crystal	space group	method	shear modulus μ [GPa]	Young's modulus (Y) [GPa]	measured
Ba2Sn	Pnma, orthorhombic	r2SCAN+rVV10	12	29	-
BaHgO2	P63/mmc	DFT (r2SCAN)	13	35	-
Tl2MgSnTe4	I-42m, tetragonal	r2SCAN+rVV10	15	37	-
Tl4SnTe3	R-3m, rhombohedral	r2SCAN+rVV10	16	40	-
fcc Th	-	DFT (r2SCAN)	42	100	shear modulus = 27.6 GPa, Young's modulus = 78.16 GPa (polycrystal, 298 K)
LiHoS2	R-3m	r2SCAN+rVV10	35	87	-
MoTc4N3	P-6m2, hexagonal	DFT (r2SCAN)	174	450	-
KAu2	Fd-3m, cubic	DFT (r2SCAN)	19	53	-